First-principles data

Ru (space group P63/mmc), randomly placed Pt atoms on Ru sites, 12.0 per 100 lattice sites; r2SCAN on PBEsol geometries; approximate percentage of the projected density of states at EF on Ru atoms 91 %; approximate percentage of the projected density of states at EF on Pt atoms 9 %
tetragonal lanthanum disilicide (LaSi2) (space group I4_1/amd, tetragonal), randomly located lanthanum vacancy defects (V_La), La-site fraction 19%, overall site fraction 6.2/100; r2SCAN on PBEsol geometries (remark: from only two cells); approximate percentage of the projected density of states at EF on La atoms 53 %; approximate percentage of the projected density of states at EF on Si atoms 47 %
cubic nickel monoaluminide (NiAl) (space group Pm-3m, cubic), randomly distributed substitutional Pt on Ni sites, Ni-site fraction 50%, overall site fraction 25.0/100; r2SCAN on PBEsol geometries; approximate percentage of the projected density of states at EF on Ni atoms 53 %; approximate percentage of the projected density of states at EF on Al atoms 10 %; approximate percentage of the projected density of states at EF on Pt atoms 38 %
NiSi (space group Pnma), randomly placed Hf atoms on Si sites, 3.1 per 100 lattice sites, or 6% of the Si sites; r2SCAN on PBEsol geometries (remark: many defects may have changed form on relaxing); approximate percentage of the projected density of states at EF on Ni atoms 78 %; approximate percentage of the projected density of states at EF on Si atoms 16 %; approximate percentage of the projected density of states at EF on Hf atoms 6 %
cubic tungsten (W) (space group Im-3m, cubic), randomly distributed substitutional Rh on W sites, 12.0 defects per 100 lattice sites; r2SCAN on PBEsol geometries; approximate percentage of the projected density of states at EF on W atoms 78 %; approximate percentage of the projected density of states at EF on Rh atoms 22 %
CuAl2 (space group I4/mcm), randomly placed Nb atoms on Al sites, 2.9 per 100 lattice sites, or 4% of the Al sites; r2SCAN on PBEsol geometries (remark: many defects may have changed form on relaxing); approximate percentage of the projected density of states at EF on Cu atoms 46 %; approximate percentage of the projected density of states at EF on Al atoms 35 %; approximate percentage of the projected density of states at EF on Nb atoms 19 %
tetragonal titanium trialuminide (Al3Ti) (space group I4/mmm, tetragonal), antisite mixing between the sublattices, D0₂₂ structure, antisite disorder with LRO S = 0.50 (1 ordered, 0 random), initial magnetic moments parallel; PBEsol (remark: a cell changed shape, which a film might not allow; relaxed without spin); approximate percentage of the projected density of states at EF on Ti atoms 85 %; approximate percentage of the projected density of states at EF on Al atoms 15 %
Co50Ta50 (amorphous), quenched from the melt, started from a ferromagnetic spin configuration; PBEsol (remark: a learned potential made the glass); approximate fractional Co character of the projected DOS at εF 58 %; approximate fractional Ta character of the projected DOS at εF 42 %
tetragonal molybdenum disilicide (MoSi2) (space group I4/mmm, tetragonal), antisite mixing between the sublattices, degree of long-range order 0.76 on a scale from 0 (random) to 1 (ordered), ferromagnetic initial guess; PBEsol (remark: run without spin, though such a defect may be magnetic; relaxed without spin); approximate percentage of the projected density of states at EF on Mo atoms 81 %; approximate percentage of the projected density of states at EF on Si atoms 19 %
Nb (space group Im-3m), randomly placed interstitial F atoms, 6.0 per 100 lattice sites; r2SCAN on PBEsol geometries; approximate percentage of the projected density of states at EF on Nb atoms 100 %; approximate percentage of the projected density of states at EF on F atoms 0.0 %
orthorhombic titanium disilicide (TiSi2) (space group Fddd, orthorhombic), randomly distributed substitutional Nb on Ti sites, Ti-site fraction 36%, overall site fraction 11.9/100; r2SCAN on PBEsol geometries; approximate percentage of the projected density of states at EF on Ti atoms 55 %; approximate percentage of the projected density of states at EF on Si atoms 18 %; approximate percentage of the projected density of states at EF on Nb atoms 27 %
cubic molybdenum (Mo) (space group Im-3m, cubic), randomly distributed substitutional Ir on Mo sites, 12.0 defects per 100 lattice sites; r2SCAN on PBEsol geometries; approximate percentage of the projected density of states at EF on Mo atoms 84 %; approximate percentage of the projected density of states at EF on Ir atoms 16 %
cubic scandium trialuminide (Al3Sc) (space group Pm-3m, cubic), randomly distributed substitutional Ti on Sc sites, Sc-site fraction 12%, overall site fraction 2.9/100; r2SCAN on PBEsol geometries; approximate percentage of the projected density of states at EF on Sc atoms 59 %; approximate percentage of the projected density of states at EF on Al atoms 26 %; approximate percentage of the projected density of states at EF on Ti atoms 14 %